Simulation summary

At the r2SCAN+rVV10 level, P6/mmm ThNi2(10-10) on Pa-3 PdAs2(111) shows an ideal work of separation (W_sep) of 3.68 J/m2, a minimum interfacial distance of 2.27 angstrom and a contact potential difference Φ(ThNi2) − Φ(PdAs2) of -0.32 eV. According to r2SCAN+rVV10, the CaCO3 (10−14)/TiN (001) interface (remark: this method failed its lab check) has a separation work of 0.86 J/m2, a metal–substrate work of adhesion Wa (not exceeding 2σ_metal) of 0.86 J/m2 and a wetting angle θ of 121 °.